Calculated properties

cubic Y2O3 (Ia-3), interstitial H next to interstitial O, charge 0, spin 1/2, about C1 symmetry, nucleus: Y with 6 O at 2.25 to 2.30 Å, 4.18 Å from the atom with the most spin | DFT-HSE06 (remark: this charge is never the stable one; the isotropic part lacks core polarization) | ⁸⁹Y principal hyperfine coupling constant (smallest in magnitude): -2.42 MHz | ⁸⁹Y HFC principal value (middle in magnitude): -2.45 MHz | largest-magnitude principal value of the ⁸⁹Y hyperfine tensor: -7.57 MHz